| formula | system | method | remark | minimum Hf–O bond length [Å] | maximum bond distance r<sub>max</sub>(Hf–O) [Å] | surface–adsorbate Hf–F bond length [Å] |
|---|---|---|---|---|---|---|
| amorphous HfO2 with 6.7 OH per nm² | surface Hf atom (bonded to 6 O, and to F of the adsorbate; 3.3 Å below the adsorbate-free surface's top heavy atom; one of 2 alike) beside intact adsorbed TaF5, coverage 0.84 per nm² | r2SCAN+rVV10 | one small patch, and a learned potential made the glass | 1.99 | 2.27 | 2.15 |